DFT results

compound; theory; remark; activation barrier from the separately adsorbed reactants [eV]
the reaction CH3C(C)C(C)CH2* + O* → CH2C(C)C(C)CH2* + OH* on Ru(10-15); r2SCAN+rVV10//rev-vdW-DF2; the same calculation in rev-vdW-DF2 missed its lab check; 1.43
BF(a) + H(a) → HF(a) + B(a) on Mo(111); RPBE//rev-vdW-DF2; only an estimate, as no saddle converged; 1.47
CH3C(O)O + O → CH2C(O)O + OH reaction with all species adsorbed on Ir(211); rev-vdW-DF2; this method missed its lab check; 2.09
the reaction CH3C(O)2CHC(CH2)O* + O* → CH3C(O)2CC(CH2)O* + OH* on Rh(211); r2SCAN+rVV10//rev-vdW-DF2; "the same calculation in rev-vdW-DF2 missed its lab check; the slab's lower magnetic state isn't used"; 1.71